Calculated properties

When the ligand transfer F* + Si(CH3)3(NMe2) → NMe2* + SiF(CH3)3, which hands NMe2 to the added Al atom (originally bonded to 5 F) on α-AlF3 (01-12) surface with one additional AlF3 unit on it (1.92 nm^2 surface supercell) is calculated with r2SCAN+rVV10, the ZPE correction to the activation energy from the adsorbed state is -0.03 eV, the zero-point vibrational energy correction to the TS energy, with separated reactants as the zero of energy is -0.04 eV and the ZPE correction to the adsorption energy before reaction is -0.02 eV.
When F on O's site next to S on O's site in alpha-quartz SiO2 [P3221] (charge 0, spin 1/2, about C1 symmetry, nucleus: O with 2 Si at 1.62 Å, 3.3 Å from the atom with the most spin) is calculated with HSE06 hybrid DFT (remark: this charge is never the stable one), the ¹⁷O A-tensor eigenvalue of smallest magnitude is -5.93 MHz, the ¹⁷O HFC principal value A_ii (second largest in magnitude) is -5.96 MHz, the largest-magnitude principal value of the ¹⁷O hyperfine tensor is -9.42 MHz and the core correction A_1c to the ¹⁷O Fermi-contact hyperfine coupling is 0.59 MHz.
We ran LAK on r2SCAN geometries on a Zn atom (bonded to 3 O and 1 H; to 5 O without the defect; 1.68 Å from the defect) at an O vacancy holding two H (charge 0; as two H on metals; the missing O was bonded to 2 Ga and 1 Zn; nearest metals Ga at 1.8 Å, Zn at 2.0 Å, Ga at 2.8 Å, Zn at 3.2 Å and Zn at 3.3 Å) in gallium zinc oxide (amorphous, 1 Ga per 5 Zn) (remark: such values missed their lab check; a learned potential made the glass; includes a lasting rearrangement of the glass; the sign means little, as η is near 1) and found that its ⁶⁷Zn quadrupole coupling C_Q (eQV_zz/h) is -14.2 MHz.
We ran HISS + one-dimensional multiphonon theory with HSE06 coupling on Si on Al's site in α-Al2O3 [R-3c] (net spin 1 μB at charge 0 and 0 μB at charge -1, in a metastable form at charge -1) (remark: one charge is never the lowest (negative U); near or past the s-wave limit, so it only shows fast capture; such values missed their lab check badly, and real capture can be far faster) and found that its direct NMP electron capture cross section, 300 K, charge state 0 is 1.4e-13 cm².
When the reaction Pb(C2H5)* + F* → Pb vacancy + PbF(C2H5)(g) at a top Pb atom (originally bonded to 7 F) on (111) crystal plane of beta-phase PbF2, as a surface (1.35 nm^2 surface supercell) is calculated with ωB97M-V//r2SCAN+rVV10 (remark: not checked against measurements; may include a rearrangement of the surface; the vacancy's form may be peculiar to r2SCAN+rVV10), the energy to desorb the etch product is 2.20 eV.
When the reaction SiCl3N(C(CH3)(NCH3))(CH3)* → Me-amd* + SiCl3* on Ni/Si-terminated NiSi(010) (axes b < a < c) (Me-amd: N,N'-dimethylacetamidinate) is calculated with optB88-vdW//rev-vdW-DF2 (remark: the same calculation in rev-vdW-DF2 missed its lab check; a lower, chelated state may have been missed; the saddle is mainly another motion than the bond's breaking), the forward activation barrier from the adsorbed reactant is 1.19 eV.
We ran r2SCAN on HSE06 geometries on an O vacancy complexed with a Sr substitutional on Hf in baddeleyite-type HfO2 (charge -1, spin 1/2, on the O site with 3 Hf at a mean 2.08 Å, about C1 symmetry, nucleus: O with 3 Hf at 2.05 to 2.16 Å, 3.72 Å from the atom with the most spin) and found that its ¹⁷O quadrupolar coupling constant C_Q is 1.38 MHz and its spin density integrated over the atom's Voronoi cell is 0.040 electrons.
When the Ga adatom on single-layer 1T-ZrS2 is calculated with transition-state theory on r2SCAN+rVV10 (remark: this method missed its lab check on barriers; may depend on the cell and k-mesh; only a scale, as the barrier is under 3 kT), the rate constant k_hop(400 °C) per path, easiest direction is 1.5e+11 s⁻¹.
We ran ωB97M-V with measured sublimation enthalpies and rev-vdW-DF2's formation energy of the solid on the reaction 5/2 AlH3(N(CH3)3)(g) + 1/4 [CuCl]4(g) → CuAl2(s) + 1/2 AlHCl2(g) + 5/2 N(CH3)3(g) + 7/2 H2(g) (remark: this method missed its lab check) and found that its ΔH_rxn(298 K) is -0.93 eV.
When Sn on Ga's site with added F near the interface of amorphous HfO2 on amorphous InGaZnO4 (1.1 Å into the amorphous InGaZnO4 from interface 1) is calculated with HSE06 hybrid DFT (remark: one site in one model), the net spin moment, q = 0 is 0.00 μB.
When the gas-phase protolysis RuH(O)F3 + H2 → RuH2(O)F2 + HF is calculated with ωB97M-V//ωB97X-D3(BJ) (remark: this method missed its lab check on activation energies; a species has a lower, rearranged form), the enthalpic barrier at 298 K from infinitely separated reactants along the singlet reaction path is 106.6 kJ mol⁻¹.
When the aqueous cleavage of the Si-O bond of Si(OSiH3)2(SiH3)-OSiH3 (a cluster model of silicon's native oxide) by H3PO4 (plus 3 explicit H2O, etchant conc. 1 M, proceeding associatively) is calculated with ωB97M-V/C-PCM//B3LYP-D4 (remark: this method missed its lab check; in ωB97M-V/SMD it lies below a neighboring minimum, so is no barrier from that side), the Gibbs energy of the Si–O cleavage/H-transfer transition state TS2 at 25 °C relative to the reactants at infinite separation is 75.1 kJ mol⁻¹.